DFT results

compound; symmetry; theory; result
cubic Ir1 Rh6 Sc1; Fm-3m, cubic; DFT-PBEsol; formation enthalpy -0.36 eV per atom
hexagonal Be1 Ga3 Os2 Ti3; P-62m, hexagonal; DFT (r2SCAN); volume per atom 14.5 Å^3/atom